[r2SCAN+U] Sr2CeMnO6 in P21/c: largest altermagnetic splitting = 0.09 eV, mean altermagnetic splitting = 0.015 eV, lead of the best altermagnetic order over the best other = -0.1 meV per magnetic atom
[r2SCAN+U] β-Sr2CrO4 in Pna21: largest altermagnetic splitting = 0.01 eV, mean altermagnetic splitting = 0.001 eV, lead of the best altermagnetic order over the best other = 0.3 meV per magnetic atom